According to PBEsol, α-Pt2Si has an electronic density of states near the Fermi level (within about 0.4 eV) of 0.268 states/eV per atom.
According to PBE, a (010) slab of ordered NiGe0.5Si0.5 (P2_1/m) (film 5.1 angstroms in thickness) has a surface formation energy of 1.54 J m-2.
At the PW91 level, a neutral O vacancy (next to 1 Ir and 2 Ti) in TiIrO4 (Cmmm) (24-atom cell) shows an electronic density of states near the Fermi level (within about 0.4 eV) of 0.409 states/eV per atom.
At the r2SCAN level, a (10-10) slab of PdCo2Si6 (P-3m1) (film 6.5 angstroms in thickness) shows a mean NN distance of 2.281 Å, a separation of the film's two opposite outermost atomic planes of 5.495 Å and a separation of the closest pair of atoms of 2.217 Å.
At the PBE+D3(BJ) level, a sheet of SnCuO2 (P4mm) (1 layer) (remark: doubtful) shows an energy of cleavage of 0.40 J m-2.
According to r2SCAN, ordered PtGe0.5Si0.5 (Pm) has an a-axis length of 8.320 Å, a length of lattice vector b of 3.645 Å, a lattice parameter c of 8.331 Å and a ∠(a, c) of the conventional cell of 93.22 degrees.
According to vdW-DF, SrIrP (P2_13) has an electronic density of states near the Fermi level (within about 0.4 eV) of 0.245 states/eV per atom.
At the PBEsol level, a (100) slab of tetragonal CsHF2 (film 9.2 angstroms in thickness) shows an electron affinity (EA) of 1.09 eV.
At the PBE level, ZrNb3B8 (P6/mmm) shows an electronic density of states near the Fermi level (within about 0.4 eV) of 0.304 states/eV per atom, a highest Γ-point phonon frequency of the simulation cell of 786.8 cm⁻¹ and an alloy formation enthalpy from the P6/mmm parent compounds ZrB2 and NbB2 of 2.097 meV/atom.
At the PBEsol level, W2ReO9 (P-3m1) shows an electronic density of states near the Fermi level (within about 0.4 eV) of 0.140 states/eV per atom.
According to WC, a (11-20) slab of Ga2AlP3 (P3m1) (film 3.9 angstroms in thickness) has an electron affinity (EA) of 3.62 eV.
At the CHGNet 0.3.0 (machine-learned potential) level, Cu5NiO8 (R-3m) shows a volume per atom of 10.2 A^3/atom.